With r2SCAN ΔSCF on r2SCAN+rVV10 geometries, we obtain for an N atom (bonded to 2 C and Zr, and to Si of the surface) of intact adsorbed Zr(NEtMe)4 on dehydrated amorphous SiO2 with strained, exposed Si sites and 1.4 free OH/nm² (coverage 0.69 × 10¹⁴ cm⁻²) (remark: its lab check passed, but had no case like this; one small patch, and a learned potential made the glass; the surface is metastable, as it has a lower form; at best metastable, as a reacted form is lower) a BE(N 1s) relative to E_vac of the surface prior to adsorption (single-line experimental calibration) of 404.48 eV. With HSE06 ΔSCF on r2SCAN+rVV10 geometries, we obtain for a surface N atom (bonded to 3 Si; 2.0 Å below the adsorbate-free surface's top heavy atom; one of 2 alike) beside reacted AlMe3 (split into CH3Al (on N) and 2 × CH3 (on Si)) on beta-Si3N4 (10-10) (clean surface) (coverage 0.76 × 10¹⁴ cm⁻²) (remark: its lab check passed, but had no case like this; other products may be lower) a BE(N 1s) relative to E_vac of the surface prior to adsorption (single-line experimental calibration) of 403.46 eV and a N 1s binding energy shift relative to the substrate peak of -0.13 eV.